First-principles data

| compound | symmetry | theory | result |
|---|---|---|---|
| N3H12Ga2P3O12 | C2/c, monoclinic | r²SCAN | average Bader charge of N -1.20 e; average Bader charge of H 0.51 e; average Bader charge of Ga 2.09 e; average Bader charge of P 3.88 e; average Bader charge of O -1.53 e |
| PuMnKCl6 | P-31c, trigonal | r2SCAN+U+rVV10 shifted to the HSE06 gap | long-wavelength refractive index 1.65; clamped-ion dielectric permittivity ε(∞) 2.71; RI at 589 nm 1.67; birefringence in the long-wavelength limit 0.036; birefringence Δn at 589 nm 0.040; Abbe number 51 |